{"formula": "Cs8HfMo6O24", "sg": "C2/m", "case": "(13-2) surface", "xc": "r²SCAN", "surface energy γ [J/m²]": 0.28}